r²SCAN run on polar orthorhombic (Pca21) HfO2 with La on 6.25% of the cation sites and W on 3.12% of the cation sites, stress-free, one quasi-random Hf29La2WO64 cell, uniform polarization reversal with the polar and spacer layers swapping roles (remark: not checked against measurements; another path to the same state is lower) finished: transition-state energy for polarization switching, relative to the initial polar state = 48.7 meV per formula unit
r²SCAN+rVV10 on rev-vdW-DF2 geometries run on bare anatase TiO2(101) slab, ordered monolayer of the phosphonic acid C10H6F17O3P (R-PO(OH)2 → RPO3H* + H*, R = 1H,1H,2H,2H-perfluorodecyl, H* on a surface anion) (remark: this kind of calculation missed its lab check) finished: grafting density σ with minimum energy per molecule (σ = 2.07, 2.58 or 3.45) = 2.58 molecules/nm²
LAK + Boltzmann transport with a constant mean free path run on A15 Mo3Ga, r2SCAN structure (remark: the same calculation in r2SCAN missed its lab check) finished: Hall carrier concentration nH at 295 K (from the magnitude of the mean RH) = 2.78 ×10²² cm⁻³, carrier Hall mobility normalised to a mean free path of 1 nm at 295 K = 1.72 cm² V⁻¹ s⁻¹
r²SCAN+rVV10 run on a 5-layer stack of WS2 in AbA BcB CaC AcA CbC stacking, sites lettered from the bottom, anions in capitals finished: interlayer distance between the facing atomic planes of layers 1 and 2 from the bottom = 3.129 angstrom, interlayer distance between the facing atomic planes of layers 2 and 3 from the bottom = 3.119 angstrom, interlayer distance between the facing atomic planes of layers 3 and 4 from the bottom = 3.128 angstrom, interlayer distance between the facing atomic planes of layers 4 and 5 from the bottom = 3.130 angstrom
ωB97M-V//ωB97X-D3(BJ) run on gas-phase dissociation Ta(NEtMe)2⁺ (rearranged) → Ta(NEtMe) + NEtMe⁺ (rearranged) (remark: not checked against measurements; a ground state's spin is unsure) finished: dissociation energy D_0 = 3.54 eV
transition-state theory on r²SCAN+rVV10 run on amorphous HfO2 with 6.7×10¹⁴ OH/cm², reaction O-H* + MoCl5 → O-MoCl4* + HCl at a full inhibitor layer of (dimethylamino)trimethylsilane (bound by SiMe3(NMe2) + H* → SiC3H9* + C2H7N; 2.5 per nm²), less one molecule per cell,, 1.19 nm² cell, gas at 10 Pa (remark: not checked against measurements; from a constrained structure, not a true saddle; one patch of a glass that a learned potential made; the true top may be higher; with estimated vibrations) finished: log10 of the net rate per site in s⁻¹ at 250 °C, for this reaction in the absence of competing ones = -5.7, log10 of the net rate per site in s⁻¹ at 400 °C, for this reaction in the absence of competing ones = -1.5, log10 of the net rate per site in s⁻¹ at 550 °C, for this reaction in the absence of competing ones = -0.5
LAK ΔSCF on r²SCAN geometries run on amorphous In-Ga-Zn oxide (In:Ga:Zn = 2:1:1), In atom (with a share of the trapped electrons; neighbours O at 2.14, 2.28 and 2.31 Å; nearest metal In at 3.00 Å; 2.92 Å from the defect) at an O vacancy holding one H (charge -1; as H on metal; the missing O was bonded to 4 In; nearest metals In at 1.9 Å, In at 2.4 Å, In at 2.7 Å, In at 2.9 Å and In at 3.5 Å) (remark: not checked against measurements; a learned potential made the glass; it may ionize in a larger cell; metals trap two of the electrons, and in HSE06 such forms are almost never as stable as charge +1; without the cell's charged background, about 0.2 eV higher per unit of positive charge) finished: In 3d binding energy relative to the average for indium in the defect-free film = -0.75 eV
ωB97M-V//ωB97X-D3(BJ) run on O atom loss from gaseous MoOCl(NH2) to form MoCl(NH2) (remark: not checked against measurements; a ground state's spin is unsure) finished: 0 K bond dissociation energy = 6.42 eV
HSE06 on r²SCAN geometries run on an extra Li atom in amorphous SiOₓ with x = 1.75, Fermi level at mid-gap (remark: not checked against measurements; the glass is a bond-switching model) finished: equilibrium charge state = 1 e
r²SCAN on r²SCAN+rVV10 geometries run on pristine ruthenium (0001) substrate, C atom (in C4H10AlO; bonded to 3 H and C; one of 2 alike) of reacted AlMe2(OiPr) (split into C4H10AlO (on Ru) and CH3 (on Ru)), coverage 0.99 per nm² (remark: other products may be lower; a charge-transfer final state, so the main line may lie higher) finished: atoms-in-molecules (AIM) charge on C with the core vacancy present and its charge counted = -1.11 e, gain in QTAIM electron population of the adsorbate due to the core hole (exaggerates the charge transfer) = 0.49
LAK on r²SCAN geometries run on amorphous In-Ga-Zn-O (In:Ga:Zn = 4:2:3), O atom (bonded to 1 In and 2 Ga at 1.86 to 2.15 Å), defect-free, quenched sample 2 (remark: such values missed their lab check; a learned potential made the glass) finished: ¹⁷O C_Q = 5.00 MHz
LDA run on anatase TiO2 supercell of 8 formula units with 2 Ti replaced by Al and 2 H added interstitially, lowest arrangement found, stress-free, space group P21, the ideal anatase cell's axes a ≤ b, single domain at 0 K and fixed strain (remark: the same calculation in r2SCAN+rVV10 missed its lab check) finished: differential permittivity along b averaged over fields from −1 to +1 MV/cm = 32.1, ΔPb at 1 MV/cm (stiffer polarity) = 2.75 μC/cm², energy storage density at 1 MV/cm along b, in the stiffer direction = 1.37 J/cm³, ΔPb from 0 to 1 MV/cm (E ∥ b, softer sense) = 2.76 μC/cm², energy stored per unit volume in a 1 MV/cm field along the softer of the ±b directions = 1.38 J/cm³
r²SCAN+rVV10 run on EtSH adsorbed on bare θ-TaN(0001), ending in Ta, coverage 1.12 per nm², intact (remark: the surface is metastable, as it has a lower form; at best metastable, as a reacted form is lower in r2SCAN+rVV10) finished: substrate deformation energy E_def,sub = 0.06 eV, deformation energy of the adsorbate = 0.04 eV, interaction energy of the deformed adsorbate and surface = -2.56 eV, ΔEc,nl on adsorption (nonlocal dispersion term) = -0.39 eV
RPBE//r²SCAN+rVV10 run on (2×1)-reconstructed Si0.5Ge0.5(100) surface with each dimer atom terminated by one hydrogen atom, etch step (*Ge)(*GeH)(*Si)SiH + HCl(g) → (*Ge)(*GeH)SiHCl + *SiH (HCl breaking the Si-Si back bond), at the Si that starts bonded to H at 1.49, Si at 2.36, Ge at 2.40 and Ge at 2.45 Å, whose 2.36 Å bond breaks, 1.22 nm² cell (remark: not checked against measurements; one random arrangement of the alloy) finished: ΔE_ads prior to reaction (< 0 when bound) = 0.12 eV, ΔE (separated reactants → product) = 0.09 eV
r²SCAN with HSE06 band edges run on zinc-blende boron monoarsenide, molybdenum interstitial (Mo_{i}), with the pure elements as reservoirs (remark: a lower state may be missing; not checked against measurements) finished: energy of defect formation with the Fermi level at the gap centre = 5.34 eV, equilibrium charge state for a mid-gap Fermi level = 0.00 e
transition-state theory on optB88-vdW//r²SCAN+rVV10 run on bare Co(0001), reaction [C4H9S]* + Ru(EtCp)2 → EtCp* + [C4H9S]Ru(EtCp) (Ru(EtCp)2 = bis(ethylcyclopentadienyl)ruthenium) at a full inhibitor layer of butanethiol (bound by BuSH → C4H9S* + ½ H2; 6.1 per nm²), 1.47 nm² cell, gas at 10 Pa (remark: not checked against measurements; a structure isn't fully relaxed; a surface atom is drawn up, over an unknown barrier; an inhibitor lifts off the surface, over an unknown barrier; from a constrained structure, not a true saddle; the final products' energy is unknown; with estimated vibrations) finished: log10 of the net rate per site in s⁻¹ at 150 °C, for this reaction in the absence of competing ones = -74.7, log10 of the net rate per site in s⁻¹ at 250 °C, for this reaction in the absence of competing ones = -60.7, log10 of the net rate per site in s⁻¹ at 350 °C, for this reaction in the absence of competing ones = -51.1
r²SCAN+rVV10 run on SiH(NMe2)3 adsorbed on α-cristobalite SiO2(101) with 4.9 Si-CH3 per nm², coverage 0.61 per nm², intact finished: shortest nonbonded Si···H distance between adsorbate Si and surface H = 2.94 angstrom
ωB97M-V//ωB97X-D3(BJ) run on gaseous BMe2(SMe), name: (methanethiolato)dimethylborane finished: S(3p) character of the hole left by vertical ionisation = 78 %, B(2p) character of the hole left by vertical ionisation = 10 %, H(1s) character of the hole left by vertical ionisation = 8 %, RMS radius of the vertically ionized orbital = 1.5 angstrom
ωB97M-V//ωB97X-D3(BJ) run on SiHFCl2⁻(g) → SiHFCl(g) + Cl⁻(g) (remark: not checked against measurements) finished: dissociation energy D_0 = 1.58 eV
HSE06 run on alpha-aluminium oxide, nitrogen incorporated on the oxygen sublattice next to nitrogen incorporated on the oxygen sublattice (NO–NO), charge -1, spin 1/2, about C1 symmetry, nucleus: O with 4 Al at 1.86 to 1.99 Å, 2.74 Å from the atom with the most spin finished: smallest-magnitude principal value of the ¹⁷O hyperfine tensor = -6.30 MHz, ¹⁷O A-tensor eigenvalue of intermediate magnitude = -6.31 MHz, ¹⁷O HFC principal value Aii (greatest in magnitude) = -18.4 MHz, core correction A1c to the ¹⁷O Fermi-contact hyperfine coupling = 3.00 MHz
r²SCAN-D4//rev-vdW-DF2 run on solid Mo(C11H19N2)2(NtBu)2 (C11H19N2 has SMILES CC(C)(C)c1cc(C(C)(C)C)[n-]n1), molecular crystal, space group P21/c, 4 formula units per primitive cell (remark: the same calculation in rev-vdW-DF2 missed its lab check on differences between like compounds) finished: electronic sublimation energy (no vibrational corrections) = 130.0 kJ mol⁻¹, sublimation enthalpy at 298 K, estimated as the static lattice energy magnitude minus 2RT = 125.0 kJ mol⁻¹, van der Waals (D4) contribution to the static-lattice sublimation energy = 102.2 kJ mol⁻¹
PBEsol ΔSCF on r²SCAN+rVV10 geometries run on pristine tungsten (110) substrate, C atom (in C8H23N4Zr; bonded to H and N, and to 3 W of the surface) of reacted Zr(NMe2)4 (split into C8H23N4Zr (on W) and H (on W)), coverage 0.88 per nm² (remark: its lab check passed, but had no case like this; other products may be lower) finished: C 1s XPS peak position on a Fermi-referenced binding-energy scale calibrated with one measured line = 284.52 eV
r²SCAN run on InGaZnO4 quenched into the amorphous state at 270 K ps⁻¹, O atom (bonded to 1 In, 1 Ga and 1 Zn; 3.40 Å from the defect) at an O vacancy (charge 0; the missing O was bonded to 2 Ga and 1 Zn; nearest metals Zn at 1.6 Å, Ga at 1.8 Å, Ga at 1.8 Å, Zn at 3.2 Å and In at 3.4 Å) (remark: not checked against measurements; a learned potential made the glass; with the core hole its sign may differ) finished: O 1s binding energy shift in the initial-state approximation, relative to the O mean in the pristine film = -0.67 eV, O 1s binding energy shift in the initial-state approximation, relative to the same atom without the defect = 0.11 eV
harmonic transition-state theory on RPBE//rev-vdW-DF2 run on reaction (Cp)* → cyclo[CCHCHCHCH]* + H* on Si-terminated tetragonal MoSi2(112) (remark: the surface itself rearranges) finished: log10 kf(200 °C) in s⁻¹ = 0.5, log10 kf(300 °C) in s⁻¹ = 2.9, log10 kf(400 °C) in s⁻¹ = 4.6
r²SCAN + a Boltzmann size-effect model run on TiNi2Cu (Pmmn), (110) top surface, current along [001], single crystal with fully diffuse surfaces, with the a axis shorter than b (remark: not checked against measurements; its bulk resistivity comes from a calculation that missed its lab check) finished: 295 K resistivity of a square nanowire, 5 nm × 5 nm cross-section = 85.5 micro-ohm cm, 295 K resistivity of a square nanowire, 10 nm × 10 nm cross-section = 55.9 micro-ohm cm, 295 K resistivity of a square nanowire, 20 nm × 20 nm cross-section = 41.2 micro-ohm cm
RPBE on rescaled r²SCAN geometries run on Os (osmium) (P6_3/mmc) (remark: not checked against measurements) finished: bulk ballistic G/A along [2-1-10] (T = 300 K) = 1.17 ×10¹⁵ S/m²
ωB97X-D3(BJ) run on gaseous HO2⁻, singlet, anion of: hydroperoxyl radical finished: r(O–H) = 0.961 angstrom, O-O internuclear distance = 1.487 angstrom, H-O-O angle = 100 degrees
detailed balance with unit sticking on optB88-vdW//rev-vdW-DF2 run on HN(CH3)2 adsorbed on Cu(111) (remark: the same calculation in rev-vdW-DF2 missed its lab check on binding energies) finished: lg(k_des/s⁻¹) at T = 200 °C = 7.7, lg(k_des/s⁻¹) at T = 300 °C = 9.2, lg(k_des/s⁻¹) at T = 400 °C = 10.2
RPBE + defect scattering theory run on NiSi (Pnma), Cl on Si's site (remark: not checked against measurements) finished: isotropic average of the dilute-limit defect resistivity per at.% = 36.2 μΩ cm per at.%
DD-RSH-CAM run on B3 aluminium arsenide, iodine incorporated on the arsenic sublattice (IAs) (remark: a charge may not be stable) finished: (2+/+) CTL above the VBM = 1.77 eV, (2+/+) CTL below the CBM = 0.47 eV, (+/0) CTL above the VBM = 1.85 eV, (+/0) CTL below the CBM = 0.38 eV
r²SCAN+rVV10 run on LaF3(0001), reaction La* + 3 F* + 3 SiH4(g) → La vacancy + LaH3(g) + 3 SiH3F(g) at a top La atom (originally bonded to 9 F), 1.33 nm² cell (remark: this method missed its lab check on which materials etch) finished: overall reaction energy per atom removed = 10.51 eV
ωB97M-V/C-PCM//B3LYP-D4 run on hydrolytic Si–O bond scission of Si(OCH2CH3)3-OCH2CH3 by H3O⁺ in aqueous acid, 3 further explicit waters, etchant at 1 mol/L, associative path (remark: this method missed its lab check; probably too high, as the hydronium must stay beside the bond) finished: Gibbs free energy barrier at 25 °C (largest rise from the reactants or any preceding minimum) = 74.7 kJ mol⁻¹, log₁₀(k_TST/s⁻¹) per bond (25 °C, [etchant] = 1 M) = -0.3